Calculated properties

At the r2SCAN on r2SCAN+rVV10 geometries level, a free-standing (111) slab of polar orthorhombic (Pca21) HfO2 with 6 cation layers (polar axis c, 1×2 cell, with 2 × (OH⁻ added on the positive face and H⁺ added on the negative face), doped with 2 La for Hf and 1 O vacancy per 90 Å² cell, dopants in the middle layers) (remark: not checked against measurements) shows a solution energy E_sol of La from hexagonal La2O3, with release of monoclinic HfO2 of 0.774 eV per La.
At the LDA on r2SCAN+rVV10 geometries level, a free-standing (001) slab of monoclinic (P21/c) Hf0.5Zr0.5O2 with 6 cation layers (Hf and Zr in alternate planes, 2×1 cell, bare, doped with 1 La for Hf and 1 interstitial H per 53 Å² cell, dopants in the middle layers) (remark: not checked against measurements) shows a doping reaction energy (reactants: H2O and hexagonal La2O3, by-product: monoclinic HfO2) of 0.032 eV per La.